First-principles data

Compound, Space group, System, Method, Result
Mn2Se3, "R-3c, #167", -, BEEF-vdW, density of states within about 0.2 eV of the Fermi energy 0.616 states/eV per atom; largest on-site spin moment 2.778 μ_B
Mn6BSi2, P-62m, no spin, SCAN, density of states within about 0.2 eV of the Fermi energy 1.448 states/eV per atom; energy referenced to the solution from a ferromagnetic initial guess 483.0 meV per Mn atom
V6C3N, R3, -, MS0, density of states within about 0.2 eV of the Fermi energy 0.609 states/eV per atom
Ti2FeN, "R-3m, #166", -, LDA, density of states within about 0.2 eV of the Fermi energy 0.588 states/eV per atom; Fermi-surface average of vF 2.730 10⁵ m/s; spin polarization near the Fermi level 11.59 %; largest on-site spin moment 0.258 μ_B
Ag3In, "I4/mmm, #139", +0.8% axial strain in the [001] direction, GGA-PBEsol, density of states within about 0.2 eV of the Fermi energy 0.296 states/eV per atom; Fermi-surface average of vF 12.39 10⁵ m/s; elastic strain energy 0.249 meV/atom; uniaxial stress σ (positive in tension) 0.293 GPa
Pt3PdGe4, Pm, -, r²SCAN+rVV10, density of states within about 0.2 eV of the Fermi energy 0.241 states/eV per atom
Hf2Zr2Al3, "P6/mmm, #191", (0001) in-plane biaxial strain of +2%, GGA-PBEsol, density of states within about 0.2 eV of the Fermi energy 0.515 states/eV per atom; elastic strain energy 10.76 meV/atom; average in-plane stress (σxx + σyy)/2 (tensile > 0) 4.603 GPa
LaAu2Li2, "I4/mmm, #139", (001) in-plane biaxial strain of -0.8%, r²SCAN+D3(BJ), density of states within about 0.2 eV of the Fermi energy 0.457 states/eV per atom